Compound	Case	Method	Remark	ETS(covered) − ETS(clean), both relative to the gas phase [eV]
reaction Ru(dmbd)(CO)3* + O* → Ru(CO)3* + CH3C(CH2)C(CH2)(CH3)O* on Ru(0001) precovered with 5.0 O per nm²	1.59 nm² cell, dmbd: 2,3-dimethylbutadiene	RPBE//rev-vdW-DF2	only an estimate, as no saddle converged; the clean surface's cell may differ in width; the clean surface's value is doubtful	2.03